| Formula | Symmetry | Functional | Remark | Result |
|---|---|---|---|---|
| Sn3TeSe8 | R-3m | r2SCAN+rVV10 | - | ratio of bulk to shear moduli (K/G) 1.83; longitudinal acoustic velocity 3.03 km/s; transverse wave speed c_T 1.70 km/s; Debye sound velocity v_D 1.90 km/s; Debye temperature (Θ_D) 188 K; lower limit of lattice thermal conductivity 0.40 W m⁻¹ K⁻¹ |
| CaYGa2Al2 | P-3m1 | r2SCAN | - | lightness (L*) 74; a* coordinate in CIELAB color space -1; CIELAB b* 10; CIE 1976 a,b chroma 10 |
| MgCd2ZnTe4 | I-4 | r2SCAN+rVV10 | - | elastic shear modulus 15.6 GPa; Young's modulus E 41.7 GPa; Poisson ratio 0.34; volumetric mass density 5.26 g/cm3; bulk modulus B 43.6 GPa; universal anisotropy index A^U 0.86 |
| Ag2GaAl3 | P63/mmc | r2SCAN | - | n(Ag 4d) per atom summed over filled states 9.8; E_F-referenced center of mass of the occupied Ag 4d partial DOS -5.80 eV; n(Ga 4s) per atom summed over filled states 1.1; E_F-referenced center of mass of the occupied Ga 4s partial DOS -5.66 eV; n(Ga 4p) per atom summed over filled states 2.0; E_F-referenced center of mass of the occupied Ga 4p partial DOS -4.48 eV |
| Ca2Pt3AgAl4 | P-4m2 | r2SCAN | - | intensity reflection coefficient at 450 nm 63 %; intensity reflection coefficient at 550 nm 67 %; intensity reflection coefficient at 633 nm 74 %; intensity reflection coefficient at 650 nm 74 % |
| Mg5In2 | Cmcm | r2SCAN | - | density of states at the Fermi energy 0.36 per eV per atom |
| Mn2RhS4 | P4122 | r2SCAN shifted to the HSE06 gap | - | refractive index extrapolated to infinite wavelength 3.46; high-frequency dielectric constant ε_∞ 11.9; real refractive index (589 nm) 3.74; optical birefringence (λ → ∞) 0.109; Δn(589 nm) 0.046; photon energy at which the direct absorption coefficient reaches 1 μm⁻¹ 1.15 eV |
| Tl2HgTcCl8 | P-1 | r2SCAN+rVV10 | - | technetium 4d band centre (filled states only, valence band top at zero) -2.94 eV; n(Cl 3p) per atom summed over filled states 5.4; chlorine 3p band centre (filled states only, valence band top at zero) -2.32 eV |
| Zr2CoGa3 | Cm | r2SCAN | - | volume 16.6 Å³/atom |
| LaPdCu4 | P-6m2 | r2SCAN | - | real dielectric function ε_1(633 nm) -4.2; imaginary part of the dielectric function at 633 nm 12 |
| Ta5Mo2 | C2/m | r2SCAN | - | lightness (L*) 78; a* coordinate in CIELAB color space 0.00; CIELAB b* 2; CIE 1976 a,b chroma 2 |
| CsDyMo2O8 | P2/c | r2SCAN | - | n(Cs 5p) per atom summed over filled states 6.0; cesium 5p band centre (filled states only, valence band top at zero) -5.95 eV; n(Dy 5d) per atom summed over filled states 1.1; dysprosium 5d band centre (filled states only, valence band top at zero) -2.97 eV; n(Mo 4d) per atom summed over filled states 3.4; molybdenum 4d band centre (filled states only, valence band top at zero) -3.74 eV |
| elpasolite Cs2NaGdF6 | - | r2SCAN | - | formation energy from the elements -3.55 eV atom⁻¹ |
| TiV2Co9 | P4/mmm | r2SCAN | - | volume 11.1 Å³/atom |
| FeSnF4 | P-1 | r2SCAN+U | - | net spin moment 0.00 μB per atom |
| Pd5B | P21/c | r2SCAN | - | principal component of the electric field gradient at the boron site -0.12 ×10²¹ V/m²; (V_xx − V_yy)/V_zz at the B site 0.79; modulus of the boron nuclear quadrupole coupling e²Qq/h 0.113 MHz; highest zero-field quadrupole resonance frequency of the B nuclei 0.062 MHz |
| Ba2Pt3AuGe4 | P-4m2 | r2SCAN | - | density of states at the Fermi energy 0.49 per eV per atom |
| CsCoF4 | P-1 | r2SCAN+U | - | calculated E_gap 2.51 eV |
| KAmBr3 | Cmcm | r2SCAN+rVV10 shifted to the HSE06 gap | - | calculated E_onset − E_g 0.05 eV; photon energy at which the direct absorption coefficient reaches 10 μm⁻¹ 3.25 eV; coefficient of direct absorption for 589 nm light 0.00 per μm; ideal solar cell efficiency for a 0.5 μm thick absorber with direct absorption only 18.5 % |
| Y4CSb2 | I4/mmm | r2SCAN+rVV10 | - | elastic shear modulus 35.9 GPa; Young's modulus E 92.8 GPa; Poisson ratio 0.29; volumetric mass density 5.71 g/cm3; bulk modulus B 74.5 GPa; universal anisotropy index A^U 1.2 |
| Ni5SiSb | P4/mmm | r2SCAN | - | shortest Ni–Si bond length 2.27 angstrom; d_NN(Ni–Ni) 2.60 angstrom; shortest Ni–Sb bond length 2.60 angstrom |
| KLiB2Br8 | R-3 | r2SCAN+rVV10 shifted to the HSE06 gap | - | refractive index extrapolated to infinite wavelength 1.84; high-frequency dielectric constant ε_∞ 3.38; real refractive index (589 nm) 1.87; optical birefringence (λ → ∞) 0.011; Δn(589 nm) 0.012; Abbe number 38 |
| Zr2Pd3Pt3 | Pmmm | r2SCAN | - | lightness (L*) 83; a* coordinate in CIELAB color space 0.00; CIELAB b* -1; CIE 1976 a,b chroma 1 |
| Fr2US4 | I4/mmm | HSE06 | - | calculated E_gap 1.38 eV |
| Zr2Rh3Zn | P-3m1 | r2SCAN | - | lightness (L*) 71; a* coordinate in CIELAB color space 2; CIELAB b* -3; CIE 1976 a,b chroma 4 |
| Sc5NiIn4 | P4/mmm | r2SCAN | - | magnetization 0.026 T; spin polarisation P(E_F) 11 % |
| Na2NiH6 | Fm-3m | r2SCAN + SOC | - | energy separation of the spin-split valence bands 0.00 meV; coefficient α of the SOC-induced valence-band spin splitting 0.00 eV Å; spin-splitting energy ΔE (CB) 0.00 meV; k-linear conduction-band spin-splitting coefficient 0.00 eV Å |
| Co8Pd | I4/mmm | r2SCAN | - | volume 11.4 Å³/atom |
| BaCa3S4 | P63/mmc | r2SCAN+rVV10 shifted to the HSE06 gap | - | refractive index extrapolated to infinite wavelength 2.15; high-frequency dielectric constant ε_∞ 4.62; real refractive index (589 nm) 2.24; optical birefringence (λ → ∞) 0.028; Δn(589 nm) 0.041; Abbe number 18 |
| C9H3Cl3N4O5 | P21 | r2SCAN+rVV10 | - | convex hull distance ΔE_hull 530 meV/atom; atomisation energy per atom 4.82 eV atom⁻¹; volumetric mass density 1.92 g/cm3 |
| C13H9AuCl3N | P-1 | r2SCAN+rVV10 | - | Bader volume averaged over N sites 11.6 Å³; Bader volume averaged over H sites 6.4 Å³; Bader volume averaged over Au sites 19.2 Å³; Bader volume averaged over C sites 10.6 Å³; Bader volume averaged over Cl sites 30.5 Å³ |
| CuSc2NpO8 | C2/m | r2SCAN | Its Cu is formally divalent, but has no moment here. Opposed spins weren't tried, and may lie lower and have a far wider gap, so this state and its values may be false | shortest Cu–O bond length 1.83 angstrom; shortest Np–O bond length 1.85 angstrom; shortest Sc–O bond length 2.05 angstrom |